RPBE on r2SCAN geometries gives a Be(Si) center in WSi₂ [I4/mmm, no. 139] (remark: not checked against measurements; may not be converged with the cell's size) a solution energy of Be relative to bulk Be and bulk Si of 0.14 eV.
ωB97M-V//r2SCAN+rVV10 predicts that the ligand transfer F* + PCl3 → Cl* + PFCl2, which hands Cl to a top Ga atom (originally bonded to 3 F and 2 O) on fluorinated β-Ga2O3(010), with 11.6 F per nm² (1.37 nm² cell) (remark: not checked against measurements; the surface is metastable, as it has a lower form) has an E_ads before reaction (negative = bound) of -0.82 eV, a reaction energy at infinite separation of both reactants and products of -0.59 eV, an energy change from the separated reactants to the products as adsorbed, desorption not included of -1.20 eV, a reaction energy of the product desorption step of 0.61 eV and a ΔE_r between separated reactants and separated products, surface in its lowest-lying structure found of -0.73 eV.
hybrid DFT (HSE06) predicts that a Cu(Ge) center in Ge (at the measured lattice, charge 0, spin 1/2, about Cs symmetry, nucleus: Ge with 4 Ge at 2.45 to 2.46 Å, 3.99 Å from the atom with the most spin, mean of 2 alike) (remark: probably depends on the cell's size; sensitive to the k-mesh; rough, as it's sensitive to the k-mesh; the isotropic part lacks core polarization) has a ⁷³Ge Fermi contact hyperfine interaction of -4.27 MHz and a uniaxial part (A∥ − A_iso)/2 of the Ge-73 hyperfine tensor of -2.53 MHz.
ωB97X-D3(BJ) predicts that gaseous NiHF(CO)3 has a permanent electric dipole moment (μ) of 3.61 D.
DFT (r2SCAN) predicts that an O atom (bonded to 3 Ga; 3.41 Å from the defect) at interstitial H (charge -1; as a hydroxyl; nearest metals Ga at 2.4 Å, Zn at 2.5 Å, Ga at 2.7 Å, Zn at 2.8 Å and Ga at 2.9 Å) in amorphous gallium zinc oxide with an atomic Ga:Zn ratio of 2:1 (remark: such values missed their lab check; a learned potential made the glass; metals trap two of the electrons; includes a lasting rearrangement of the glass) has a ¹⁷O C_Q of 5.21 MHz and a quadrupolar asymmetry of 0.10.
harmonic transition-state theory on RPBE//rev-vdW-DF2 predicts that the reaction SiH2I2* → SiH2I* + I* on Si-terminated PtSi(011) (axes b < a < c) precovered with 4.4 PF3 per nm² (1.58 nm² cell) (remark: the layer has a lower arrangement that the search missed; the surface itself rearranges; the layer rearranges into a higher form than its reference, and a lower one may exist; the search may have missed a lower arrangement of the layer; any barrier to entering the layer is left out) has a base-10 logarithm of the reaction probability per incident gas molecule at 300 °C, if not blocked by the layer of -22.7.
harmonic transition-state theory on optB88-vdW//rev-vdW-DF2 gives SiH₃CH₃(ads) → SiH₂CH₃(ads) + H(ads) on Si-terminated RhSi(011), MnP structure with axes b < a < c, at an Cl precoverage of 8.8 nm⁻² (1.58 nm² cell) (remark: the same calculation in rev-vdW-DF2 missed its lab check on clean surfaces' barriers; may be too fast, as any rise to the separated fragments isn't counted) a common logarithm of the rate constant of the back reaction in s⁻¹ per site, at 300 °C and unit coverages of 5.2.
r2SCAN molecular dynamics predicts that the recoil ejection of SiF from the surface of Si(110), with one H on each top Si atom, then modified (H replaced by F: 2.4 per nm²) (kick along the outward normal to the group SiF as a whole, which has 3 Si-Si bonds to the surface and whose Si lies 1.31 Å below the highest atom, 1.25 nm² cell at 0 K) (remark: not checked against measurements) has an estimated outward kinetic energy of the ejected SiF after a recoil of 10.07 eV of 0.52 eV.
DFT (r2SCAN) predicts that the recoil ejection of HfF from the surface of m-HfO₂(1̄11) surface, modified from bare by replacing O with 2 F (0.8 nm⁻²) (kick along the outward normal to the group HfF as a whole with ligands that it shared with its neighbours, which has 6 Hf-O and 2 F-Hf bonds to the surface and whose Hf lies 1.59 Å below the highest atom, 1.31 nm² cell at 0 K) (remark: on a coarse k-mesh that may miss the band edges) has a calculated slab band gap before the recoil of 4.59 eV.
HSE06-D3(BJ)//r2SCAN+rVV10 with a ωB97M-V cluster correction predicts that the etch step (*O)2Si(OH)2 + H2O(g) + H2O(g) → (*O)Si(OH)3 + *OH + H2O(g) (H2O breaking the Si-O back bond, with a second H2O as the proton's relay; once the site has reacted with 1 H2O) on non-crystalline SiO₂ with free OH at an areal density of 1.4 nm⁻² (at the Si that starts bonded to O at 1.61, O at 1.63, O at 1.63 and O at 1.64 Å, whose 1.61 Å bond breaks, 1.45 nm² cell) (remark: r2SCAN+rVV10 missed its lab check on barriers; a higher saddle may lie on the way; one patch of a glass that a learned potential made; one site of one small amorphous model; the barrier may be largely the molecule's release from another site; the saddle may be that of another motion; the surface is metastable, as it has a lower form) has an energy barrier from the adsorbed reactants to the transition state of 2.50 eV, a ΔE_TS vs. isolated reactants of 0.31 eV and an E(TS) − E(adsorbed products) of 1.16 eV.
DFT (r2SCAN) gives a Zn atom (bonded to 5 O; to 4 O without the defect; 3.91 Å from the defect) at interstitial H (charge -1; as H on metal; nearest metals Ga at 1.5 Å, Ga at 2.6 Å, Zn at 2.9 Å, Zn at 3.0 Å and Ga at 3.1 Å) in amorphous Ga-Zn oxide (Ga:Zn = 1:2) (remark: not checked against measurements; a learned potential made the glass; usually not the lowest form at this charge; includes a lasting rearrangement of the glass; without the cell's charged background, about 0.2 eV higher per unit of positive charge; with the core hole its sign may differ) an initial-state Zn 1s core-level binding energy shift relative to the Zn average in the defect-free film of 0.02 eV and a defect-induced initial-state shift in the Zn 1s binding energy of the same atom of 0.16 eV.
DFT (r2SCAN) predicts that Ti-doped β-Ga₂O₃ (C2/m, 1.67% of Ga sites substituted, 6.3×10²⁰ cm⁻³) (periodic array of neutral dopants, site beside 6 O, at the undoped r2SCAN lattice, no spin-orbit coupling) (remark: not checked against measurements; dopant states pin the Fermi level, so the carrier count is an estimate) has a band velocity relative to the undoped band's (corrected for the array's band folding, conduction band, at the level that 0.5 electrons per dopant would reach) of 0.98, a spectral weight kept by the unfolded band (conduction band, at the level that 0.5 electrons per dopant would reach) of 98 %, a share of the band on Ti (conduction band, at the level that 0.5 electrons per dopant would reach) of 0.9 % and a share of the band on the replaced atom before doping (conduction band, at the level that 0.5 electrons per dopant would reach) of 0.9 %.